Computed values

ScInN2 (space group Pmmn, No. 59), neutral nitrogen vacancy (next to 4 In and 2 Sc), 32 atoms per supercell; DFT (LDA) (remark: doubtful); net magnetic moment of the simulation cell (spin only) 0.000 μ_B; largest atomic spin magnetic moment 0.000 μ_B